WC run on CoNiAs (space group F-43m, No. 216), (110) facet, d_slab = 3.8 Å (remark: doubtful: it includes the strain energy of another functional's geometry) finished: surface energy = 1.7 J/m2
PET-OMat-S (machine-learned potential) run on CoCu3Sn6 (space group P21/c) finished: lowest optical phonon at the zone centre (negative if imaginary) = 16.56 cm⁻¹
GGA-PBEsol run on Ni4Cu3Al (space group Pmm2, No. 25) finished: density of states within about 0.4 eV of the Fermi level = 0.808 states/eV per atom
r²SCAN run on NbAu2 (space group P6/mmm, No. 191) finished: density of states within about 0.4 eV of the Fermi level = 0.343 states/eV per atom
r²SCAN run on Mg3Si2 (space group P4/mbm, No. 127), germanium atom occupying a silicon lattice site, 1 out of 16 finished: substitution energy = -0.3 eV
r²SCAN+SOC run on beta-Ti3Au (space group Pm-3n) finished: density of states within about 0.4 eV of the Fermi level = 0.972 states/eV per atom
GGA-PBEsol run on fluorite-type HgF2, (110) facet, d_slab = 21.5 Å finished: surface energy = 0.4 J/m2
HISS run on Ba2Cu3O5 (space group Immm, No. 71) finished: theoretical band gap = 0.0 eV
N12 run on Zr5FePt2 (space group Pbam, No. 55), (100) facet, d_slab = 7.2 Å (remark: doubtful: it includes the strain energy of another functional's geometry) finished: surface energy = 1.7 J/m2
optB86b-vdW run on Ti3MoRuCo (space group P4mm, No. 99), niobium atom occupying a molybdenum lattice site, 1 out of 4 (remark: doubtful: it includes the strain energy of another functional's geometry) finished: substitution energy = 0.4 eV
HSE run on LaHfGe3 (space group P6_3/mmc, No. 194), (11-20) facet, d_slab = 9.6 Å (remark: doubtful: it includes the strain energy of another functional's geometry) finished: surface energy = 1.4 J/m2
SG4 run on PdAu2In6 (space group Immm, No. 71), (001) facet, d_slab = 13.7 Å finished: density of states within about 0.2 eV of the Fermi level = 0.453 states/eV per atom